Calculated properties

Li$_{2}$MgPb [Fm$\bar{3}$m], holes by HSE06 + SOC -> highest power factor normalised by the relaxation time at 300 K 0.21 ×10¹⁰ W/(m K² s), highest power factor normalised by the relaxation time at 600 K 0.47 ×10¹⁰ W/(m K² s), highest power factor normalised by the relaxation time at 900 K 0.73 ×10¹⁰ W/(m K² s)
Cs$_{2}$PaF$_{7}$ [C2/c], holes by HSE06 + SOC (remark: The holes are so heavy that they may hop rather than move in bands, which the calculation assumes) -> highest power factor normalised by the relaxation time at 300 K 1.8 ×10¹⁰ W/(m K² s), highest power factor normalised by the relaxation time at 600 K 1.3 ×10¹⁰ W/(m K² s), highest power factor normalised by the relaxation time at 900 K 1.3 ×10¹⁰ W/(m K² s)
BeZnSn$_{2}$As$_{4}$ [I$\bar{4}$], electrons in the conduction band by HSE06 + SOC -> maximum S²σ/τ at 300 K for abs(S) ≥ 100 μV/K 5.3 ×10¹⁰ W/(m K² s), maximum S²σ/τ at 600 K for abs(S) ≥ 100 μV/K 41 ×10¹⁰ W/(m K² s)
MgHgS$_{2}$ [P3m1], electrons in the conduction band by HSE06 + SOC -> highest power factor normalised by the relaxation time at 300 K 1.7 ×10¹⁰ W/(m K² s), highest power factor normalised by the relaxation time at 600 K 4.5 ×10¹⁰ W/(m K² s), highest power factor normalised by the relaxation time at 900 K 8.1 ×10¹⁰ W/(m K² s)
Hf2Pd2AlBi [I-42d], free carriers (electrons) by HSE06 + SOC -> highest power factor normalised by the relaxation time at 300 K 10 ×10¹⁰ W/(m K² s), highest power factor normalised by the relaxation time at 600 K 28 ×10¹⁰ W/(m K² s), highest power factor normalised by the relaxation time at 900 K 50 ×10¹⁰ W/(m K² s)
K$_{2}$S$_{5}$ [P2$_{1}$2$_{1}$2$_{1}$], electrons in the conduction band by HSE06 + SOC -> highest power factor normalised by the relaxation time at 300 K 7.7 ×10¹⁰ W/(m K² s), highest power factor normalised by the relaxation time at 600 K 15 ×10¹⁰ W/(m K² s), highest power factor normalised by the relaxation time at 900 K 19 ×10¹⁰ W/(m K² s)
SrZn2As2 [P-3m1], holes by r2SCAN + SOC (remark: The undoped crystal's own electrons and holes change the coefficient by 10 μV/K or more up to 10¹⁹ per cm³ at 900 K, and the second set's often at heavier doping and lower temperature too. Those values hang on the gap, and on giving electrons and holes the same relaxation time. r2SCAN usually makes a gap too narrow. HSE06 gives these bands a gap of 1.05 eV) -> maximum S²σ/τ at 300 K for abs(S) ≥ 100 μV/K 4.4 ×10¹⁰ W/(m K² s), maximum S²σ/τ at 600 K for abs(S) ≥ 100 μV/K 14 ×10¹⁰ W/(m K² s), maximum S²σ/τ at 900 K for abs(S) ≥ 100 μV/K 31 ×10¹⁰ W/(m K² s)
ScInF6 [R-3], free carriers (electrons) by HSE06 + SOC -> maximum S²σ/τ at 600 K for abs(S) ≥ 100 μV/K 9.3 ×10¹⁰ W/(m K² s), maximum S²σ/τ at 900 K for abs(S) ≥ 100 μV/K 25 ×10¹⁰ W/(m K² s)
Ba$_{4}$Bi$_{2}$O [P2$_{1}$/m], electrons in the conduction band by r2SCAN + SOC (remark: The undoped crystal's own electrons and holes change the coefficient by 10 μV/K or more up to 10¹⁹ per cm³ at 900 K, and the second set's often at heavier doping and lower temperature too. Those values hang on the gap, and on giving electrons and holes the same relaxation time. r2SCAN usually makes a gap too narrow. HSE06 gives these bands a gap of 0.61 eV) -> highest power factor normalised by the relaxation time at 300 K 4.7 ×10¹⁰ W/(m K² s), highest power factor normalised by the relaxation time at 600 K 11 ×10¹⁰ W/(m K² s), highest power factor normalised by the relaxation time at 900 K 16 ×10¹⁰ W/(m K² s)
LiBiF$_{6}$ [R$\bar{3}$], electrons in the conduction band by r2SCAN + SOC -> highest power factor normalised by the relaxation time at 300 K 4.4 ×10¹⁰ W/(m K² s), highest power factor normalised by the relaxation time at 600 K 11 ×10¹⁰ W/(m K² s), highest power factor normalised by the relaxation time at 900 K 17 ×10¹⁰ W/(m K² s)
MoAl$_{3}$ [C2/m], electrons in the conduction band by HSE06 + SOC -> maximum S²σ/τ at 300 K for abs(S) ≥ 100 μV/K 3.2 ×10¹⁰ W/(m K² s), maximum S²σ/τ at 600 K for abs(S) ≥ 100 μV/K 8.2 ×10¹⁰ W/(m K² s), maximum S²σ/τ at 900 K for abs(S) ≥ 100 μV/K 39 ×10¹⁰ W/(m K² s)
RbSn2Cl5 [I4/mcm], holes by r2SCAN + SOC -> highest power factor normalised by the relaxation time at 300 K 13 ×10¹⁰ W/(m K² s), highest power factor normalised by the relaxation time at 600 K 16 ×10¹⁰ W/(m K² s), highest power factor normalised by the relaxation time at 900 K 16 ×10¹⁰ W/(m K² s)
Cu$_{2}$Al$_{2}$TeSe$_{3}$ [C2], holes by r2SCAN + SOC -> highest power factor normalised by the relaxation time at 300 K 13 ×10¹⁰ W/(m K² s), highest power factor normalised by the relaxation time at 600 K 38 ×10¹⁰ W/(m K² s), highest power factor normalised by the relaxation time at 900 K 54 ×10¹⁰ W/(m K² s)
β-CuGaO$_{2}$, electrons in the conduction band by HSE06 + SOC -> highest power factor normalised by the relaxation time at 300 K 3.0 ×10¹⁰ W/(m K² s), highest power factor normalised by the relaxation time at 600 K 8.5 ×10¹⁰ W/(m K² s), highest power factor normalised by the relaxation time at 900 K 15 ×10¹⁰ W/(m K² s)
As$_{2}$Se$_{3}$ [C2/m], holes by HSE06 + SOC -> highest power factor normalised by the relaxation time at 300 K 25 ×10¹⁰ W/(m K² s), highest power factor normalised by the relaxation time at 600 K 42 ×10¹⁰ W/(m K² s), highest power factor normalised by the relaxation time at 900 K 51 ×10¹⁰ W/(m K² s)
monoclinic InSe, holes by HSE06 + SOC -> highest power factor normalised by the relaxation time at 300 K 8.2 ×10¹⁰ W/(m K² s), highest power factor normalised by the relaxation time at 600 K 25 ×10¹⁰ W/(m K² s), highest power factor normalised by the relaxation time at 900 K 43 ×10¹⁰ W/(m K² s)
ε-Tm$_{2}$S$_{3}$, electrons in the conduction band by hybrid DFT (HSE06) -> highest power factor normalised by the relaxation time at 300 K 36 ×10¹⁰ W/(m K² s), highest power factor normalised by the relaxation time at 600 K 61 ×10¹⁰ W/(m K² s), highest power factor normalised by the relaxation time at 900 K 76 ×10¹⁰ W/(m K² s)
Sr$_{2}$MgSbAs [Cmc2$_{1}$], electrons in the conduction band by HSE06 + SOC -> maximum S²σ/τ at 600 K for abs(S) ≥ 100 μV/K 14 ×10¹⁰ W/(m K² s)
ScIr$_{3}$B$_{4}$ [P6$_{3}$/m], holes by r2SCAN + SOC (remark: The undoped crystal's own electrons and holes change the coefficient by 10 μV/K or more up to 10²¹ per cm³ at 300 K, up to 10²¹ at 600 K and up to 10²¹ at 900 K, and the second set's often at heavier doping and lower temperature too. Those values hang on the overlap, and on giving electrons and holes the same relaxation time. r2SCAN can close a real gap. HSE06 gives these bands no gap) -> highest power factor normalised by the relaxation time at 300 K 3.5 ×10¹⁰ W/(m K² s), highest power factor normalised by the relaxation time at 600 K 4.4 ×10¹⁰ W/(m K² s), highest power factor normalised by the relaxation time at 900 K 2.2 ×10¹⁰ W/(m K² s)
Hg$_{3}$BeTe$_{4}$ [I$\bar{4}$2m], holes by HSE06 + SOC -> highest power factor normalised by the relaxation time at 300 K 5.0 ×10¹⁰ W/(m K² s), highest power factor normalised by the relaxation time at 600 K 14 ×10¹⁰ W/(m K² s), highest power factor normalised by the relaxation time at 900 K 26 ×10¹⁰ W/(m K² s)
Ba2Lu2O5 [Ima2], holes by r2SCAN + SOC -> highest power factor normalised by the relaxation time at 300 K 8.1 ×10¹⁰ W/(m K² s), highest power factor normalised by the relaxation time at 600 K 24 ×10¹⁰ W/(m K² s), highest power factor normalised by the relaxation time at 900 K 35 ×10¹⁰ W/(m K² s)
CdZnS$_{2}$ [Pmc2$_{1}$], electrons in the conduction band by r2SCAN + SOC -> highest power factor normalised by the relaxation time at 300 K 1.7 ×10¹⁰ W/(m K² s), highest power factor normalised by the relaxation time at 600 K 4.7 ×10¹⁰ W/(m K² s), highest power factor normalised by the relaxation time at 900 K 8.4 ×10¹⁰ W/(m K² s)
Ba$_{2}$HfSe$_{2}$S$_{2}$ [I4/mmm], electrons in the conduction band by r2SCAN + SOC (remark: The undoped crystal's own electrons and holes change the coefficient by 10 μV/K or more up to 10¹⁸ per cm³ at 900 K, and the second set's often at heavier doping and lower temperature too. Those values hang on the gap, and on giving electrons and holes the same relaxation time. r2SCAN usually makes a gap too narrow. HSE06 gives these bands a gap of 1.27 eV) -> highest power factor normalised by the relaxation time at 300 K 7.0 ×10¹⁰ W/(m K² s), highest power factor normalised by the relaxation time at 600 K 13 ×10¹⁰ W/(m K² s), highest power factor normalised by the relaxation time at 900 K 19 ×10¹⁰ W/(m K² s)
AuTe2Cl [Cmcm], free carriers (electrons) by HSE06 + SOC -> highest power factor normalised by the relaxation time at 300 K 19 ×10¹⁰ W/(m K² s), highest power factor normalised by the relaxation time at 600 K 49 ×10¹⁰ W/(m K² s), highest power factor normalised by the relaxation time at 900 K 72 ×10¹⁰ W/(m K² s)
Cu$_{2}$CdSnTe$_{3}$S [Cm], holes by HSE06 + SOC -> maximum S²σ/τ at 300 K for abs(S) ≥ 100 μV/K 5.0 ×10¹⁰ W/(m K² s), maximum S²σ/τ at 600 K for abs(S) ≥ 100 μV/K 21 ×10¹⁰ W/(m K² s)
Ba4ZrTi3O12 [R-3m], holes by HSE06 + SOC -> highest power factor normalised by the relaxation time at 300 K 6.1 ×10¹⁰ W/(m K² s), highest power factor normalised by the relaxation time at 600 K 18 ×10¹⁰ W/(m K² s), highest power factor normalised by the relaxation time at 900 K 25 ×10¹⁰ W/(m K² s)
Zr3SiO8 [I-42m], holes by HSE06 + SOC -> highest power factor normalised by the relaxation time at 300 K 26 ×10¹⁰ W/(m K² s), highest power factor normalised by the relaxation time at 600 K 44 ×10¹⁰ W/(m K² s), highest power factor normalised by the relaxation time at 900 K 48 ×10¹⁰ W/(m K² s)
AgGaSnTe$_{4}$ [I$\bar{4}$], holes by r2SCAN + SOC (remark: The undoped crystal's own electrons and holes change the coefficient by 10 μV/K or more up to 10¹⁹ per cm³ at 900 K, and the second set's often at heavier doping and lower temperature too. Those values hang on the gap, and on giving electrons and holes the same relaxation time. r2SCAN usually makes a gap too narrow. HSE06 gives these bands a gap of 0.96 eV) -> maximum S²σ/τ at 300 K for abs(S) ≥ 100 μV/K 3.1 ×10¹⁰ W/(m K² s), maximum S²σ/τ at 600 K for abs(S) ≥ 100 μV/K 20 ×10¹⁰ W/(m K² s)
Sr$_{3}$Sc(BO$_{3}$)$_{3}$ [R$\bar{3}$], holes by r2SCAN + SOC (remark: The holes are so heavy that they may hop rather than move in bands, which the calculation assumes) -> highest power factor normalised by the relaxation time at 300 K 8.6 ×10¹⁰ W/(m K² s), highest power factor normalised by the relaxation time at 600 K 8.4 ×10¹⁰ W/(m K² s), highest power factor normalised by the relaxation time at 900 K 7.7 ×10¹⁰ W/(m K² s)
InAl$_{2}$Sb$_{3}$ [Cc], holes by HSE06 + SOC -> maximum S²σ/τ at 600 K for abs(S) ≥ 100 μV/K 14 ×10¹⁰ W/(m K² s)
Zr$_{6}$O$_{11}$ [Pmm2], electrons in the conduction band by r2SCAN + SOC (remark: The undoped crystal's own electrons and holes change the coefficient by 10 μV/K or more up to 10¹⁸ per cm³ at 600 K and up to 10¹⁹ at 900 K, and the second set's often at heavier doping and lower temperature too. Those values hang on the gap, and on giving electrons and holes the same relaxation time. r2SCAN usually makes a gap too narrow. HSE06 gives these bands a gap of 1.15 eV) -> highest power factor normalised by the relaxation time at 300 K 6.6 ×10¹⁰ W/(m K² s), highest power factor normalised by the relaxation time at 600 K 12 ×10¹⁰ W/(m K² s), highest power factor normalised by the relaxation time at 900 K 15 ×10¹⁰ W/(m K² s)
calcite CaCO3 [R-3c], holes by HSE06 + SOC -> highest power factor normalised by the relaxation time at 300 K 24 ×10¹⁰ W/(m K² s), highest power factor normalised by the relaxation time at 600 K 34 ×10¹⁰ W/(m K² s), highest power factor normalised by the relaxation time at 900 K 34 ×10¹⁰ W/(m K² s)